Simulation summary

crystal  theory  remark  result
WSeS/HfS₂ vdW heterojunction  r2SCAN+rVV10 with HSE06 band edges  this method failed a lab check: barrier for holes  band offset VBM(HfS₂) − VBM(WSeS) -0.965 eV
SiH on phosphorene  r2SCAN+rVV10 with HSE06 band edges  this method failed a lab check: barrier for holes  band offset VBM(phosphorene) − VBM(SiH) 0.139 eV
MgAl₂S₄/SnSb₂Te₄ vdW heterojunction  r2SCAN+rVV10 with HSE06 band edges  this method failed a lab check: barrier for holes  band offset VBM(SnSb₂Te₄) − VBM(MgAl₂S₄) 0.989 eV
MoₓW₁₋ₓTe₂ (x = 0.75)/MgAl₂Se₄ vdW heterojunction  r2SCAN+rVV10 with HSE06 band edges  this method failed a lab check: barrier for holes  band offset VBM(MgAl₂Se₄) − VBM(Mo₀.₇₅W₀.₂₅Te₂) -0.420 eV
ZrNBr/SiH vdW heterojunction  r2SCAN+rVV10 with HSE06 band edges  this method failed a lab check: barrier for holes  band offset VBM(SiH) − VBM(ZrNBr) 1.44 eV
ScOBr/MoSSe vdW heterojunction  r2SCAN+rVV10 with HSE06 band edges  this method failed a lab check: barrier for holes  band offset VBM(MoSSe) − VBM(ScOBr) 2.53 eV
MoTeSe on Mo0.25W0.75Se2  r2SCAN+rVV10 with HSE06 band edges  this method failed a lab check: barrier for holes  band offset VBM(Mo₀.₂₅W₀.₇₅Se₂) − VBM(MoTeSe) 0.388 eV
WSi₂N₄/In2Se3-tet vdW heterojunction  r2SCAN+rVV10 with HSE06 band edges  this method failed a lab check: barrier for holes  band offset VBM(In₂Se₃-tet) − VBM(WSi₂N₄) 0.211 eV
BN/InSe vdW heterojunction  r2SCAN+rVV10 with HSE06 band edges  this method failed a lab check: barrier for holes  band offset VBM(InSe) − VBM(BN) 0.237 eV
AlOCl/MoSi₂N₄ vdW heterojunction  r2SCAN+rVV10 with HSE06 band edges  this method failed a lab check: barrier for holes  band offset VBM(MoSi₂N₄) − VBM(AlOCl) 2.97 eV
MoTe₂/BiClTe vdW heterojunction  r2SCAN+rVV10 with HSE06 band edges  this method failed a lab check: barrier for holes  band offset VBM(BiClTe) − VBM(MoTe₂) -0.875 eV
MoTe₂/ZrS₃ vdW heterojunction  r2SCAN+rVV10 with HSE06 band edges  this method failed a lab check: barrier for holes  band offset VBM(ZrS₃) − VBM(MoTe₂) -1.50 eV
AlOCl/In2Se3-oct vdW heterojunction  r2SCAN+rVV10 with HSE06 band edges  this method failed a lab check: barrier for holes  band offset VBM(In₂Se₃-oct) − VBM(AlOCl) 1.98 eV
MgCl₂/PtO₂ vdW heterojunction  r2SCAN+rVV10 with HSE06 band edges  this method failed a lab check: barrier for holes  band offset VBM(PtO₂) − VBM(MgCl₂) 0.925 eV
MoSeTe/HfS₂ vdW heterojunction  r2SCAN+rVV10 with HSE06 band edges  unreliable, as it has next to no gap; this method failed a lab check: barrier for holes  band offset VBM(HfS₂) − VBM(MoSeTe) -1.74 eV
phosphorene/WS₂ vdW heterojunction  r2SCAN+rVV10 with HSE06 band edges  this method failed a lab check: barrier for holes  band offset VBM(WS₂) − VBM(phosphorene) -0.473 eV
LaOCl/ZrNI vdW heterojunction  r2SCAN+rVV10 with HSE06 band edges  this method failed a lab check: barrier for holes  band offset VBM(ZrNI) − VBM(LaOCl) 2.70 eV
WSTe on Mo0.75W0.25Se2  r2SCAN+rVV10 with HSE06 band edges  this method failed a lab check: barrier for holes  band offset VBM(Mo₀.₇₅W₀.₂₅Se₂) − VBM(WSTe) -0.826 eV
WSTe/MoSTe vdW heterojunction  r2SCAN+rVV10 with HSE06 band edges  this method failed a lab check: barrier for holes  band offset VBM(MoSTe) − VBM(WSTe) -0.115 eV
GeS on HfSe3  r2SCAN+rVV10 with HSE06 band edges  this method failed a lab check: barrier for holes  band offset VBM(HfSe₃) − VBM(GeS) -0.197 eV
SnSe₂/MoₓW₁₋ₓTe₂ (x = 0.5) vdW heterojunction  r2SCAN+rVV10 with HSE06 band edges  unreliable, as it has next to no gap; this method failed a lab check: barrier for holes  band offset VBM(Mo₀.₅W₀.₅Te₂) − VBM(SnSe₂) 1.25 eV
SnS₂/phosphorene vdW heterojunction  r2SCAN+rVV10 with HSE06 band edges  unreliable, as it has next to no gap; this method failed a lab check: barrier for holes  band offset VBM(phosphorene) − VBM(SnS₂) 1.84 eV
MoTe₂/MoₓW₁₋ₓSe₂ (x = 0.25) vdW heterojunction  r2SCAN+rVV10 with HSE06 band edges  this method failed a lab check: barrier for holes  band offset VBM(Mo₀.₂₅W₀.₇₅Se₂) − VBM(MoTe₂) -0.246 eV
MgBr2 on Mo0.75W0.25Te2  r2SCAN+rVV10 with HSE06 band edges  this method failed a lab check: barrier for holes  band offset VBM(Mo₀.₇₅W₀.₂₅Te₂) − VBM(MgBr₂) 3.11 eV
SnSe2 on In2Se3-tet  r2SCAN+rVV10 with HSE06 band edges  unreliable, as it has next to no gap; this method failed a lab check: barrier for holes  band offset VBM(In₂Se₃-tet) − VBM(SnSe₂) 0.956 eV
CaI2 on In2Se3-oct  r2SCAN+rVV10 with HSE06 band edges  this method failed a lab check: barrier for holes  band offset VBM(In₂Se₃-oct) − VBM(CaI₂) 0.206 eV
WSe₂/PtTe₂ vdW heterojunction  r2SCAN+rVV10 with HSE06 band edges  this method failed a lab check: barrier for holes  band offset VBM(PtTe₂) − VBM(WSe₂) 0.651 eV
BiOCl on WSeS  r2SCAN+rVV10 with HSE06 band edges  this method failed a lab check: barrier for holes  band offset VBM(WSeS) − VBM(BiOCl) 2.27 eV
SnS/SnSb₂Te₄ vdW heterojunction  r2SCAN+rVV10 with HSE06 band edges  this method failed a lab check: barrier for holes  band offset VBM(SnSb₂Te₄) − VBM(SnS) 0.132 eV
SnS/ZrNCl vdW heterojunction  r2SCAN+rVV10 with HSE06 band edges  unreliable, as it has next to no gap; this method failed a lab check: barrier for holes  band offset VBM(ZrNCl) − VBM(SnS) -2.34 eV
PtSe2 on MgPSe3  r2SCAN+rVV10 with HSE06 band edges  this method failed a lab check: barrier for holes  band offset VBM(MgPSe₃) − VBM(PtSe₂) -0.791 eV
PdSe₂/MoSSe vdW heterojunction  r2SCAN+rVV10 with HSE06 band edges  this method failed a lab check: barrier for holes  band offset VBM(MoSSe) − VBM(PdSe₂) 0.363 eV